First-principles data

We ran PET-OMat-S (machine-learned potential) on TiNiCo2 (P4/mmm) and found that its enthalpy of formation is -0.33 eV per atom.